Compound & Space group & System & Method & Remark & Result & expt. \\
\hline
Ti$_{3}$Ta$_{2}$NbC$_{6}$ & C2/m & (100) surface, 14.0 Å film & PW91 & - & electronic density of states near the Fermi level (within about 0.2 eV) 0.366 states/eV per atom & - \\
Mg$_{2}$Pb$_{4}$S$_{5}$Se & P3m1 & Au incorporated on the Pb sublattice (AuPb) (site 2 of 4), 1 in 12 & DFT-r2SCAN & - & computed widest DOS gap near the Fermi level E$_{F}$ 0.986 eV; computed occupied-unoccupied gap 0.000 eV & - \\
ZrBr4 & P2/c & - & DFT (LDA) & - & volume 30 Å³ per atom & - \\
CrB-type nickel monoboride & - & (001) surface, 10.4 Å film & DFT-r2SCAN & doubtful: it includes the strain energy of another functional's geometry & surface energy per unit area 2.7 J m-2 & - \\
CsAs$_{4}$F$_{13}$ & I$\bar{4}$ & neutral vacant F site (VF) (site 4 of 4), 36-atom cell & DFT-PBEsol & - & computed widest DOS gap near the Fermi level E$_{F}$ 2.370 eV; computed occupied-unoccupied gap 1.282 eV & - \\
Co2NiSi6 & P-3m1 & Fe substituting for Co, 1 in 8 & DFT (LDA) & doubtful & substitutional energy 0.5 eV & - \\
awaruite (Ni$_{3}$Fe) & - & - & DFT-PBE & - & electronic density of states near the Fermi level (within about 0.2 eV) 0.755 states/eV per atom; Fermi-surface average of v$_{F}$ 2.883 10⁵ m/s; spin polarisation near the Fermi level -59.61 %; largest on-site spin moment 2.839 Bohr magnetons & ordered moment 2.99 μB (Cu3Au type, for Fe, ordered state) \\
W3MoGeSi7 & Cm & neutral Mo-on-W antisite (site 1 of 3), 36-atom cell & DFT-PBEsol & - & electronic density of states near the Fermi level (within about 0.4 eV) 0.139 states/eV per atom & - \\
CoCuAl2 & Pmn21 & (100) surface, 4.1 Å film & DFT-PBEsol & - & work function 4.6 eV & - \\
europous oxide & - & thin film exposing the (110) face, about 9 Å thick, with Y for the outermost Eu & DFT-PBEsol & - & largest on-site spin moment 6.578 Bohr magnetons & - \\
CoNiSi$_{2}$ & Pmm2 & (110) surface, 6.5 Å film & DFT (LDA) & doubtful: it includes the strain energy of another functional's geometry & surface energy per unit area 1.8 J m-2 & - \\
FeB-type TiSi & Pnma & (001) surface, 7.4 Å film & RPBE & - & computed band gap 0.0 eV & bulk TiSi (Pnma): band gap 0 eV (metallic, no gap) \\